Calculations on FeCd$_{2}$ (Cmcm, No. 63) with DFT (PBEsol) yield a calculated E$_{gap}$ of 0.00 eV.

With HSE06 hybrid DFT, we obtain for SrCdBiF (P4/nmm, No. 129) (uniaxial strain ∥ [110]: -2%) a calculated E$_{gap}$ of 0.87 eV.